Calculated properties

Crystal; Space group; System; Functional; Remark; Result
trigonal Ba2CoO2S2Zn; P3m1, no. 156; biaxially strained by +2.4% in the (0001) plane; DFT (r2SCAN); -; "direction-averaged hole mass mh (harmonic mean) 3.271 mₑ; highest spin moment of any atom 2.514 μB; E_strained − E_unstrained 7.711 meV/atom; average in-plane normal stress (+ tensile, − compressive) 2.436 GPa"
rhombohedral ScC3O6H3; R3m, no. 160; -; DFT (PBEsol); doubtful; direction-averaged hole mass mh (harmonic mean) 1.393 mₑ
Cd2Zn2Se3Te; C2; -0.5% biaxial strain in the (001) plane; hybrid DFT (HSE06); doubtful: the result may have an error that comes from the set-up or the analysis; direction-averaged hole mass mh (harmonic mean) 0.262 mₑ
2H-MoTe2; P63/mmc; +1.5% biaxial strain in the (11-20) plane; rVV10; -; "direction-averaged hole mass mh (harmonic mean) 1.453 mₑ; E_strained − E_unstrained 3.061 meV/atom; average in-plane normal stress (+ tensile, − compressive) 1.188 GPa"
triclinic MnC18N5H16O4; P-1, no. 2; uniaxially strained by +3% along [001]; r²SCAN+SOC; doubtful; direction-averaged hole mass mh (harmonic mean) 1.444 mₑ
CI3F; Pnma; at 4.5 GPa; r²SCAN+rVV10; doubtful; direction-averaged hole mass mh (harmonic mean) 0.779 mₑ
AuS2Cl; C2221; +0.5% uniaxial strain along [100]; r²SCAN+D3(BJ); doubtful; direction-averaged hole mass mh (harmonic mean) 0.795 mₑ
SnC; R3m; -; LAK; -; direction-averaged hole mass mh (harmonic mean) 0.253 mₑ
tetragonal Ge4N8SiZr; I-4, no. 82; -; SCAN+rVV10; doubtful; direction-averaged hole mass mh (harmonic mean) 2.760 mₑ
triclinic Sc2Se4SnTe; P1, no. 1; -; DFT (r2SCAN); -; direction-averaged hole mass mh (harmonic mean) 1.067 mₑ
monoclinic C16F8I2; P21/c, no. 14; at a pressure of 2 GPa; rVV10; doubtful; direction-averaged hole mass mh (harmonic mean) 2.320 mₑ
monoclinic C10H4N4S4; P21/c, no. 14; -; DFT (r2SCAN); doubtful; direction-averaged hole mass mh (harmonic mean) 1.140 mₑ
rhombohedral Cd3PbS2Te2; R3m, no. 160; -; DFT (r2SCAN); -; direction-averaged hole mass mh (harmonic mean) 0.352 mₑ
tetragonal As2OYb4; I4/mmm, no. 139; -; vdW-DF2; 4f levels left out; "direction-averaged hole mass mh (harmonic mean) 0.245 mₑ; median of the energy distribution of optical transitions 3.668 eV"
β-zinc pyrovanadate; C2/m, no. 12; under biaxial strain of -4.5% in the (001) plane, other dimensions fixed; DFT (r2SCAN); -; "direction-averaged hole mass mh (harmonic mean) 2.203 mₑ; E_strained − E_unstrained 45.05 meV/atom; average in-plane normal stress (+ tensile, − compressive) -14.50 GPa"
orthorhombic AuC2N3; Cmcm, no. 63; -; TASK; doubtful; direction-averaged hole mass mh (harmonic mean) 0.808 mₑ